DFT results

As measured, Co2FeAl (Fm-3m) has a saturation moment per atom of 1.32 μB (low temperature compared to Tc, SQUID magnetometry).
Task: estimate the r²SCAN+SOC result for Co2FeAl (space group Fm-3m).
Answer: net moment 1.25 μB per atom